With r2SCAN meta-GGA, we obtain for AsB<sub>2</sub>Sb (P-4m2) (biaxial ε<sub>∥</sub> = -1%, (001) plane) an energy relative to the unstrained structure of 2.693 meV atom⁻¹ and an average in-plane normal stress (+ tensile, − compressive) of -2.713 GPa.
With rigid-ion Morse (force field), we obtain for GeSnO4 (P21/c) a mean atomic volume of 11 Å3/atom.
With PBE+U, we obtain for Gd4Ir7Ga6 (Im-3m) a mean atomic volume of 18 Å3/atom.
With revTPSS, we obtain for ordered Zr<sub>0.25</sub>Ti<sub>0.75</sub>O<sub>2</sub> (Immm) (biaxial ε<sub>∥</sub> = +2%, (001) plane) a mean atomic volume of 12 Å3/atom.
Calculations on LiO<sub>3</sub>Ta (P2<sub>1</sub>/c) with DFT (PBEsol) yield a mean distance between the tantalum site and the 6 closest atoms of 1.998 Å.
Calculations on O<sub>4</sub>SiTi (Ima2) with rigid-ion Morse (force field) yield a lowest Γ-point phonon frequency excluding acoustic modes (imaginary reported as negative) of -35.08 1/cm.
Calculations on AlCuTi<sub>2</sub> (Cmmm) (under uniaxial strain of +1.2% in the [100] direction) with r2SCAN meta-GGA yield a cell parameter a of 5.464 Å, a b-axis length of 7.691 Å, a c-axis lattice parameter of 2.884 Å, a theoretical density of 5.105 g/cm³, a mean NN distance of 2.732 Å and a minimum first-shell distance around Ti of 2.732 Å.
With PET-MAD-S 1.6 (machine-learned potential), we obtain for TaNbP2 (Imm2) (-2% biaxial strain in the (001) plane) a mean atomic volume of 16 Å3/atom.
With r2SCAN meta-GGA, we obtain for Se<sub>4</sub>TaV (P-6m2) (biaxial ε<sub>∥</sub> = -0.8%, (0001) plane) a magnetic moment of 0.2 Bohr magnetons per atom.
With DFT (PBE), we obtain for Ag<sub>2</sub>CuMn (P4/mmm) (remark: not the ground state) a mean atomic volume of 16 Å3/atom.
With DFT (PBEsol), we obtain for In2B3N4P (Imm2) a mean atomic volume of 11 Å3/atom.
Calculations on C<sub>5</sub>GeSi<sub>4</sub>Sn<sub>2</sub> (Pm) (under uniaxial strain of +2.4% in the [100] direction) with vdW-DF-cx yield an electronic DOS in a window of about ±0.4 eV centered on the Fermi energy of 0.097 states/eV per atom.